Simulation summary

Q: What does PBEsol on r2SCAN geometries give for substitutional titanium on an hafnium site in a-Hf41Si11N48 (mean value over the sites sampled) (remark: not checked against measurements; a learned potential made the glass; sites were chosen for an easy hop of the host's atom)?
A: The impurity–vacancy binding energy with a neighboring V_Hf (positive values mean attraction) is -0.26 eV, the barrier to jump into a neighbouring Hf vacancy is 1.15 eV and the relative activation energy for vacancy hopping vs Hf (barrier difference less binding) is -0.36 eV.

Q: What does PBEsol on r2SCAN geometries give for substitutional tantalum on an hafnium site in a-Hf41Si11N48 (mean value over the sites sampled) (remark: not checked against measurements; a learned potential made the glass; sites were chosen for an easy hop of the host's atom)?
A: The impurity–vacancy binding energy with a neighboring V_Hf (positive values mean attraction) is -0.09 eV.